r2SCAN gives olivine-type Mg2Se4Si a band gap's slope at 300 K (by thermal expansion) of 0.01 meV/K, a band gap's zero point shift (by thermal expansion) of 5 meV and a band gap's shift at 300 K (by thermal expansion) of 6 meV. r2SCAN gives PtS (space group P42/mmc) a band gap's slope at 300 K (by vibrations at a fixed lattice) of -0.19 meV/K, a band gap's zero point shift (by vibrations at a fixed lattice) of -29 meV and a band gap's shift at 300 K (by vibrations at a fixed lattice) of -72 meV. r2SCAN gives rutile SnO2 (space group P42/mnm) a band gap's slope at 300 K (by vibrations at a fixed lattice) of -0.40 meV/K, a band gap's zero point shift (by vibrations at a fixed lattice) of -304 meV and a band gap's shift at 300 K (by vibrations at a fixed lattice) of -365 meV. r2SCAN gives CaGeO3 wollastonite (space group P-1) a band gap's slope at 300 K of -1.19 meV/K, a band gap's zero point shift of -663 meV, a band gap's shift at 300 K of -868 meV, a band gap's change from 0 to 300 K of -205 meV and a mean electronic permittivity of 3.00. r2SCAN gives rhombohedral gallium aluminum antimonide (GaAlSb2) (space group #160) a band gap's slope at 300 K (by thermal expansion) of -0.05 meV/K, a band gap's zero point shift (by thermal expansion) of -17 meV and a band gap's shift at 300 K (by thermal expansion) of -22 meV. r2SCAN gives ilmenite-type GeMgO3 (space group #148) a band gap's slope at 300 K (by thermal expansion) of -0.24 meV/K, a band gap's zero point shift (by thermal expansion) of -100 meV and a band gap's shift at 300 K (by thermal expansion) of -135 meV. r2SCAN predicts that hexagonal Al5C3N (space group #194) has a band gap's slope at 300 K (by vibrations at a fixed lattice) of -0.40 meV/K, a band gap's zero point shift (by vibrations at a fixed lattice) of -275 meV and a band gap's shift at 300 K (by vibrations at a fixed lattice) of -335 meV. r2SCAN gives CoAs2 (space group P21/c) (remark: By 300 K the gap moves by over half of itself, which is too much for a theory of second order) a band gap's slope at 300 K of -0.34 meV/K, a band gap's zero point shift of -63 meV, a band gap's shift at 300 K of -129 meV, a band gap's change from 0 to 300 K of -66 meV and a mean electronic permittivity of 27.40. r2SCAN predicts that orthorhombic terbium tin sulfide (Tb2SnS5) (space group #55) (remark: 4f levels left out) has a band gap's slope at 300 K (by vibrations at a fixed lattice) of -0.34 meV/K, a band gap's zero point shift (by vibrations at a fixed lattice) of -89 meV and a band gap's shift at 300 K (by vibrations at a fixed lattice) of -153 meV. r2SCAN predicts that cubic Cu3N has a band gap's slope at 300 K of 0.11 meV/K, a band gap's zero point shift of 27 meV, a band gap's shift at 300 K of 47 meV, a band gap's change from 0 to 300 K of 20 meV and a mean electronic permittivity of 12.50. r2SCAN predicts that rhombohedral BaGe7P12 (space group #148) has a band gap's slope at 300 K (by vibrations at a fixed lattice) of -0.44 meV/K, a band gap's zero point shift (by vibrations at a fixed lattice) of -86 meV and a band gap's shift at 300 K (by vibrations at a fixed lattice) of -173 meV. r2SCAN predicts that trigonal SSeZn2 (space group #156) has a band gap's slope at 300 K of -0.52 meV/K, a band gap's zero point shift of -100 meV, a band gap's shift at 300 K of -207 meV, a band gap's change from 0 to 300 K of -107 meV and a mean electronic permittivity of 5.80. r2SCAN gives chalcopyrite GeP2Zn (space group #122) a band gap's slope at 300 K (by vibrations at a fixed lattice) of -0.32 meV/K, a band gap's zero point shift (by vibrations at a fixed lattice) of -68 meV and a band gap's shift at 300 K (by vibrations at a fixed lattice) of -129 meV. r2SCAN gives cubic magnesium zinc sulfide (MgZn3S4) (space group #215) a band gap's slope at 300 K of -0.57 meV/K, a band gap's zero point shift of -151 meV, a band gap's shift at 300 K of -258 meV, a band gap's change from 0 to 300 K of -107 meV and a mean electronic permittivity of 5.00. r2SCAN gives chalcopyrite CuBSe2 (space group I-42d) a band gap's slope at 300 K of -0.20 meV/K, a band gap's zero point shift of -65 meV, a band gap's shift at 300 K of -103 meV, a band gap's change from 0 to 300 K of -38 meV and a mean electronic permittivity of 8.80. r2SCAN gives cubic iron titanium silicide (Fe2TiSi) (space group #225) a band gap's slope at 300 K (by vibrations at a fixed lattice) of -0.17 meV/K, a band gap's zero point shift (by vibrations at a fixed lattice) of -61 meV and a band gap's shift at 300 K (by vibrations at a fixed lattice) of -88 meV.